DFT results

Calculations on a freestanding anatase (I41/amd) TiO2 (101) slab with 6 cation layers (2×1 cell, bare, doped with 2 N for O and 1 O vacancy per 39 Å² cell, dopants in the outermost cation layer) with r2SCAN+rVV10 (remark: not checked against measurements) yield a solution energy (taking up NH3 and giving off H2O) of 2.580 eV per N and a change on doping in the vacuum-level step (face near the dopants minus far face) of -0.82 eV.